According to r2SCAN+rVV10, ferroelectric orthorhombic (Pca2_1) Hf0.5Zr0.5O2 with 1.56% uncompensated oxygen vacancies (per O site) (-2% biaxial strain relative to the polar phase's (111) plane, lowest-energy orientation for this phase, one Hf16Zr16O63 SQS cell) (remark: not checked against measurements) has a ΔE relative to the polar Pca2_1 film of -0.3 meV per formula unit.
At the r2SCAN with HSE06 band edges level, Rh on Be's site in wurtzite BeO [P63mc] (in the growth that favours it most, with chemical potentials relative to the elements of 0 eV for Rh and -4.42 eV for Be) (remark: not checked against measurements) shows a formation energy (charge +1, Fermi level at VBM) of 1.33 eV, a formation energy (charge 0, Fermi level at VBM) of 4.65 eV, a formation energy (charge -1, Fermi level at VBM) of 10.12 eV, a formation energy (charge -2, Fermi level at VBM) of 17.22 eV and a midgap formation energy of 4.65 eV.